Calculated properties

We ran GGA-PBEsol on Zr3IrCu2Zn3 in P-62m, hexagonal and found that its formation energy per atom is -0.35 eV/atom.
When AuB in P-3m1 is calculated with r²SCAN, the formation energy per atom is 0.47 eV/atom.
We ran r²SCAN on Zr4C2SbP in P-6m2, hexagonal and found that its formation energy per atom is -1.11 eV/atom.
We ran r²SCAN on NbCoNiAl in F-43m and found that its formation energy per atom is -0.41 eV/atom.
We ran GGA-PBEsol on In5P2As3 in C2 and found that its formation energy per atom is -0.20 eV/atom.
We ran r2SCAN+SOC on InAl2 in I4/mmm, tetragonal and found that its formation energy per atom is 0.15 eV/atom.
When MoPt2Ni in P4/mmm, tetragonal is calculated with HSE, the formation energy per atom is -0.10 eV/atom.
When LuPd4In in F-43m is calculated with SevenNet-0 (machine-learned potential), the formation energy per atom is -0.66 eV/atom.